| formula | system | functional | remark | quadrupole coupling C_Q of ⁷¹Ga [MHz] |
|---|---|---|---|---|
| amorphous phase of InGaZnO4 (270 K/ps quench) | Ga atom (bonded to 5 O; 3.82 Å from the defect) at interstitial H (charge -1; as H on metal; nearest metals Zn at 1.6 Å, In at 1.8 Å, Zn at 3.0 Å, Ga at 3.2 Å and In at 3.3 Å) | LAK on r2SCAN geometries | such values missed their lab check; a learned potential made the glass; usually not the lowest form at this charge; includes a lasting rearrangement of the glass | -14.5 |
| glassy Ga2O3 | Ga atom (bonded to 4 O; to 5 O without the defect; 2.44 Å from the defect) at an O vacancy (charge +2; the missing O was bonded to 4 Ga; nearest metals Ga at 1.9 Å, Ga at 2.1 Å, Ga at 2.4 Å, Ga at 2.6 Å and Ga at 3.1 Å) | HSE06 on r2SCAN geometries | such values missed their lab check; a learned potential made the glass | 14.7 |
| amorphous In-Ga-Zn oxide (In:Ga:Zn = 1:3:2) | Ga atom (bonded to 4 O; 3.96 Å from the defect) at an O vacancy (charge +2; the missing O was bonded to 2 In and 2 Zn; nearest metals In at 2.0 Å, In at 2.2 Å, Zn at 2.7 Å, Zn at 3.2 Å and Zn at 3.7 Å) | HSE06 on r2SCAN geometries | such values missed their lab check; a learned potential made the glass | 14.7 |